- zinc telluride, indium-for-zinc substitution, charge +1, no free-carrier scattering, 1e20 defects/cm³: PBEsol (partly with r2SCAN force constants) + T-matrix and Boltzmann transport (remark: the same calculation in r2SCAN missed its lab check on dopants that give free carriers; the defect's scattering is probably a little low; the change in the bonds probably reaches beyond the atoms calculated) mean phonon-defect scattering rate at 0.5 THz (force-constant perturbation only) 0.017 ns⁻¹, mean phonon-defect scattering rate at 1 THz (force-constant perturbation only) 0.49 ns⁻¹, mean phonon-defect scattering rate at 1.5 THz (force-constant perturbation only) 12 ns⁻¹, mean phonon-defect scattering rate at 2 THz (force-constant perturbation only) 6.1 ns⁻¹